First-principles data

Within LAK on r2SCAN geometries, an In atom (neighbours O at 2.06, 2.06, 2.21, 2.23 and 2.23 Å; nearest metal Zn at 3.14 Å; 5.02 Å from the defect) at an O vacancy (charge +1; the missing O was bonded to 2 Ga and 1 Zn; nearest metals Ga at 1.6 Å, Ga at 1.8 Å, Zn at 2.0 Å, Zn at 3.1 Å and Ga at 3.7 Å) in a-InGaZnO4 at a low density of 5.24 g/cm³ (remark: a learned potential made the glass; this form is never the stable one in HSE06) is found to have a local s spin magnetization inside the PAW sphere of 0.001 electrons, a p-orbital spin population in the atom's PAW sphere of 0.002 electrons and an atomic d spin population ρ_d within the PAW radius of 0.001 electrons.

The reaction MoOCl3* + H2 → MoHCl3(OH)* on amorphous SiO2 at 4.1 OH per nm² with surface O-MoOCl3* formed via O-H* + MoOCl4 → O-MoOCl3* + HCl (1.45 nm² cell) was studied in r2SCAN+rVV10 (remark: one patch of a glass that a learned potential made; the slab has a lower form), where its Bader charge of the reacting Mo atom at the transition state equals 2.49 e and its Bader charge of the reacting O atom at the transition state equals -0.78 e.